Simulation summary

gaseous Mn(O2CH)2⁻ (septet, anion of: bis(formato)manganese) was studied in PBE0-D3(BJ)//ωB97X-D3(BJ) (remark: a ground state's spin is unsure), where its quintet electronic energy relative to the septet equals 0.13 eV. Within CCSD(T)//ωB97X-D3(BJ), B2Cl4(g) + e⁻ → BCl2⁻(g) + BCl2(g) (parent molecule: diboron tetrachloride) (remark: not checked against measurements) is found to have an E_th (thermochemical, 0 K) of 2.88 eV. gaseous WF2Cl⁺ (triplet, cation of: chlorodifluorotungsten) was studied in ωB97X-D3(BJ) (remark: a ground state's spin is unsure), where its zero point energy (ZPE) equals 0.153 eV. Ca3Ir4Ge4 (I-43m) (r2SCAN-optimized geometry) was studied in DFT-PBEsol, where its ballistic-limit conductance per cross-sectional area, current crossing the (001) plane equals 0.249 ×10¹⁵ S/m², its ballistic-limit conductance per cross-sectional area, current crossing the (110) plane equals 0.250 ×10¹⁵ S/m² and its ballistic-limit conductance per cross-sectional area, current crossing the (111) plane equals 0.252 ×10¹⁵ S/m².